formula  space group  functional  cell volume per atom [Å³/atom]
Mg3ScAg4  Im-3m  GGA-PBE  19